At the ωB97M-V//ωB97X-D3(BJ) level, the gas-phase insertion reaction of SiCl2 with MoBr4 giving Mo(SiBrCl2)Br3 (remark: this method missed its lab check on transition metals' reaction enthalpies) shows a H(products) − H(reactants) at 298 K of -144.4 kJ/mol, a molar Gibbs energy change on reaction at 100 °C and a pressure of 1 bar of -81.8 kJ/mol, a molar Gibbs energy change on reaction at 200 °C and a pressure of 1 bar of -64.1 kJ/mol, a molar Gibbs energy change on reaction at 300 °C and a pressure of 1 bar of -46.4 kJ/mol and a molar Gibbs energy change on reaction at 400 °C and a pressure of 1 bar of -28.8 kJ/mol.

According to HSE06, substitutional P on the Si site with added H near the HfO2/Si(001) interface (depth 0.4 Å in the Si, upper (001) face against HfO2, interface 1) (remark: one site in one model; includes a wider rearrangement of the stack; not checked against measurements) has a H binding energy with respect to the isolated atom, Fermi energy at the centre of the Si band gap (positive if binding is favourable) of 1.79 eV and a BE relative to gas-phase atomic H (E_C − E_F = 0 in Si, positive = favorable binding) of 2.93 eV.

According to GGA-PBEsol, the [11-2]-oriented open step edge on the (111) face of NiSi2 (CaF2-type, unreconstructed (597) vicinal, 13.3 Å terraces terminated by a full Si-Ni-Si trilayer, one-trilayer-high step, 2nd most stable edge termination in PBEsol at midpoint μ, minimum coordination 5 (Si), Si excess of 1 per step period vs. bulk plus terraces, mean over 8-coordinated Si (cutoff 2.80 Å)) has an outward relaxation perpendicular to the vicinal surface relative to the bulk-terminated position of 0.14 Å and an average bond length change relative to bulk of 0.5 %.

According to HSE06, a defect pair of Y at the Al position and B at the Al position in wurtzite AlN (P6_3mc) (charge +1, spin 1/2, about Cs symmetry, nucleus: N with 4 Al at 1.86 to 1.89 Å, 2.92 Å from the atom with the most spin, mean of 2 alike) has an atomic p spin population ρ_p (PAW sphere) of 0.033 electrons.

According to r²SCAN+rVV10 with HSE06 band edges, Ir at the In position in cubic ordered In0.75Al0.25As (P-43m) (atomically ordered alloy) (remark: spin-orbit coupling matters here, and is left out; less sure for a partly filled d or f shell; a charge may not be stable) has a (+2/+1) level relative to the valence band maximum of 0.23 eV, a (+2/+1) level's depth below the conduction band minimum of 0.80 eV, a (0/-1) level relative to the valence band maximum of 1.00 eV and a (0/-1) level's depth below the conduction band minimum of 0.04 eV.

At the GGA-PBEsol level, Ru diffusion along the fcc Rh Σ3[1-10](112) STGB (remark: the same calculation in r2SCAN missed its lab check) shows an E(substitutional Ru) − E(most stable Ru state there) of 0.00 eV, an E(Ru_Rh + V_Rh pair) − E(most stable Ru state there) of 1.69 eV and a relative energy of the Ru interstitial or interstitialcy, referenced to the most stable Ru state there of 2.83 eV.

According to r²SCAN on r²SCAN+rVV10 geometries, the reaction Se-Se + HCl → Se-Cl + H-Se of one molecule with one Se-Se bond in As2Se3 (amorphous) (2 typical bonds, averaged) (remark: barely checked against measurements; a learned potential made the glass; probably about 0.2 eV too low, to judge by coupled cluster on molecules; many such bonds gave no path; at some sites a higher saddle may lie on the way) has a barrier height ΔE‡ relative to the infinitely separated molecule and glass of 1.51 eV and a ΔE‡ relative to the molecule's lowest minimum beside the bond of 1.46 eV.

According to PBEsol on HSE06 geometries, a defect pair of Ti at the Mg position and Sc at the Mg position in rocksalt MgO (charge 0, spin 3/2, about C2v symmetry, nucleus: Ti with 6 O at 2.17 to 2.23 Å, part of the defect and with the most spin) (remark: not checked against measurements; the sign means little, as η is near 1) has a ⁴⁷Ti QCC of -9.47 MHz.

At the rev-vdW-DF2 level, IrCl(CO)3(a) → IrCl(CO)2(a) + CO(a) on Ir(111) precovered with 5.8 × 10¹⁴ CH3/cm² (slab cell with a surface area of 1.03 nm²) (remark: the saddle has no imaginary mode on a rigid slab; the layer rearranges into a higher form than its reference, and a lower one may exist) shows a stretched Ir-C bond length in the TS geometry (bond breaking) of 2.67 Å, a net Bader charge of the adsorbate at the transition state of -0.27 e and a ΔZPE‡ (forward) of -0.02 eV.

At the rev-vdW-DF2 level, the dissociation of adsorbed Co(CO)3(NO) into adsorbed Co(CO)2(NO) and CO on the Al/Co-terminated CoAl(110) surface bearing 2.2 CH3CH(CH2)CH3 per nm² (slab cell with a surface area of 0.91 nm²) (remark: this method missed its lab check on clean surfaces' barriers; the saddle is mainly another motion than the bond's breaking; the clean surface's value is doubtful; it binds differently on the clean surface) shows a transition-state destabilization relative to the clean surface, both energies referenced to the gas (positive = less stable) of -0.20 eV.

According to GGA-PBEsol, AlN with dual cation substitution by Mg (6.25%) and W (2.08%) in the layered-hexagonal (h-BN-type) phase, layers held planar (zero pressure, one Al44Mg3WN48 SQS) (remark: not checked against measurements) has an energy relative to the wurtzite phase of 139.4 meV per formula unit.

At the ωB97X-D3(BJ) level, the product complex of the gas-phase protolysis RuCp2 + CH3C(O)OH → Ru(CH3C(O)O)Cp + CpH (singlet) shows a d(Ru–C) for the bond broken by the reaction of 2.17 Å, a Mayer bond index of the Ru-C bond that the reaction cleaves of 1.27, a d(H–O) for the bond broken by the reaction of 4.87 Å, a Mayer bond index of the H-O bond that the reaction cleaves of 0.00, a Ru-O internuclear distance for the bond formed in going from reactants to products of 2.15 Å and a Ru-O Mayer bond order (bond formed by the reaction) of 0.88.

At the HSE06 on r²SCAN geometries level, an O atom (bonded to 2 Ga and 1 Zn; to 1 Ga and 2 Zn without the defect; 2.34 Å from the defect) at an O vacancy (charge +2; the missing O was bonded to 2 Ga and 1 Zn; nearest metals Ga at 1.9 Å, Zn at 2.0 Å, Ga at 2.7 Å, Ga at 3.3 Å and Zn at 3.4 Å) in a-GaZnO (Ga:Zn = 1:1) (remark: such values missed their lab check; a learned potential made the glass) shows a C_Q(¹⁷O) of 5.03 MHz.

According to PBEsol ΔSCF on r²SCAN+rVV10 geometries, a C atom (bonded to 2 H, C and I) of intact adsorbed EtI on OH-terminated m-ZrO2(-111) (4.5 bridging OH nm⁻²) (θ = 0.75 nm⁻²) (remark: its lab check passed, but had no case like this) has a BE(C 1s) relative to E_vac of the surface prior to adsorption (single-line experimental calibration) of 290.62 eV.

At the r²SCAN+rVV10 level, zinc blende ZnO with Na on 16.7% of the cation sites and In on 16.7% of the cation sites (stress-free, one quasi-random Zn32Na8In8O48 cell) shows a mean Zn charge state from Bader partitioning, positive for electron loss of 1.27 e, a mean In charge state from Bader partitioning, positive for electron loss of 1.81 e, a mean Na charge state from Bader partitioning, positive for electron loss of 0.85 e and a mean O charge state from Bader partitioning, positive for electron loss of -1.29 e.

At the HSE06 on r²SCAN+rVV10 geometries level, 2H-MoSe2 (space group P63/mmc) with Re replacing 4.17% of the Mo atoms (6.7×10²⁰ cm⁻³) (periodically doped bulk layered solid, neutral dopants, cell held at the pristine r2SCAN+rVV10 size and shape, no spin-orbit interaction) (remark: not checked against measurements) shows an E_V(doped) − E_V(undoped) with the host cores aligned of -0.043 eV, a valence-band-edge spectral weight after doping of 99 %, a VBM weight on Re of 2.3 %, a ΔE_C on doping (host-core aligned) of -0.044 eV, a CBM spectral weight of 89 % and a Re-projected weight of the conduction-band edge of 7.1 %.

At the r²SCAN level, the O atom (of those within 4 Å) whose 1s level changes most at an O vacancy (charge 0) in a-InZnO (In:Zn = 5:1) (remark: such values missed their lab check; a learned potential made the glass; most sites may ionize in a larger cell; some sites aren't minima in HSE06; some sites include a lasting rearrangement of the glass) shows an average absolute ¹⁷O quadrupole coupling constant C_Q for the 8 sites where O is bonded to 3 In and 1 Zn of 2.43 MHz and a mean abs(C_Q) of ¹⁷O over 4 sites coordinated by 4 In of 2.35 MHz.

At the RPBE//rev-vdW-DF2 level, the reaction Hf(CH3O)(MeCp)2(CH3)* → Hf(MeCp)2(CH3)* + CH3O* on Si-terminated HfSi(210) (axes b < c < a) (remark: this method puts whole depositions too far uphill) shows an energy of reaction with all species adsorbed separately of 0.04 eV.

At the r²SCAN level, cubic KO3Ta (Pm-3m) (cubic perovskite, uniaxial tension along [111], lateral stresses relaxed) (remark: run without spin, though a magnetic state lies lower at the highest stress; past the first instability in r2SCAN) shows a minimum acoustic wave modulus ρv_min² (42.5% strain in tension) of -6.1 GPa.

At the r²SCAN ΔSCF level, a Ga atom (neighbours O at 1.88, 1.91, 1.95, 1.98 and 2.03 Å; nearest metal In at 3.05 Å; 2.95 Å from the defect) at interstitial H (charge +1; as a hydroxyl; nearest metals Ga at 2.4 Å, Ga at 2.5 Å, Ga at 2.9 Å, In at 3.0 Å and Ga at 3.1 Å) in a-InGaO (In:Ga = 1:5) (remark: not checked against measurements; a learned potential made the glass; includes a lasting rearrangement of the glass; without the cell's charged background, about 0.2 eV higher per unit of positive charge) shows a Ga 2p chemical shift in binding energy, referenced to the average of all Ga sites in the defect-free film of -0.31 eV.

According to RPBE on r²SCAN geometries, an extra Al atom in amorphous Ta36Si14N50 (relaxed from the largest voids, mean over sites) (remark: the same calculation in r2SCAN missed its lab check; a learned potential made the glass; the glass settled further at some sites; an estimate, as the glass settled further at some sites; single hops understate the barrier to diffusion) has a solution energy at the transition state of the lowest-barrier hop (bulk Al reference) of 1.21 eV.

At the HSE06 ΔSCF on r²SCAN+rVV10 geometries level, an O atom (bonded to Ru; one of 2 alike) of intact adsorbed RuO4 on Si0.5Ge0.5(100) with all dimers as OH–Si–Ge–H, alternating in orientation along the row (θ = 0.82 nm⁻²) (remark: its lab check passed, but had no case like this; one random arrangement of the alloy; at best metastable, as a reacted form is lower; a bond of the surface opens; less sure, as electrons probably drifted into a level that the hole pulls down) shows a BE(O 1s) relative to E_vac of the surface prior to adsorption (single-line experimental calibration) of 534.83 eV.

At the HSE06 level, Si on In's site next to a vacancy of In in zinc-blende InP (F-43m) (charge -1, spin 1/2, about C1 symmetry, nucleus: P with 4 In at 2.56 to 2.57 Å, 4.09 Å from the atom with the most spin) (remark: the isotropic part lacks core polarization) shows an isotropic ³¹P hyperfine coupling constant of 31.7 MHz and a b(³¹P) (A∥ = a + 2b) of 15.2 MHz.

At the transition-state theory on r²SCAN+rVV10 level, the reaction Si-O + H2S → Si-SH + H-O of one molecule with one Si-O bond in a-SiOCN (11 at.% H, Si40O40N18C10H14 supercell) (one typical site, d(Si–O) = 1.61 Å, ∠Si–O–Si = 152°, attacked Si coordination 2 O + 1 N + 1 C, leaving O coordination 2 Si) (remark: not checked against measurements; the glass is a bond-switching model; the attacked bond doesn't fully break; no tunnelling or back reaction) shows a log10 of the frequency factor in s⁻¹ at 900 °C, zero-point term included of 12.4.